TASK predicts that the (100) surface of Ag₈Sn₃ in C2/m, monoclinic (9.1 Å film) (remark: doubtful) has a density of electronic states g(E) within roughly 0.2 eV on either side of the Fermi level of 0.314 states/eV per atom.